{"formula": "Ca3Co4Ga2", "sg": "C2/m", "case": "(010) surface, 4.1 Å film", "xc": "r²SCAN+SOC", "remark": "doubtful: it includes the strain energy of another functional's geometry", "surface energy γ [J m⁻²]": 1.07}